DFT results

hexagonal Mg₈ZnN₆ [P6₃/mcm, No. 193]
functional: DFT-r2SCAN
electron effective mass m*: 0.20 m₀